Calculated properties

| Compound | Symmetry | Case | Theory | Result |
|---|---|---|---|---|
| Ti3C2N | Immm, orthorhombic | (010) surface plane | r2SCAN meta-GGA | vacuum work function 3.69 eV |
| NaLi2Pb3 | P6/mmm, hexagonal | (10-10) surface plane | r2SCAN meta-GGA | surface energy γ 0.37 J m-2 |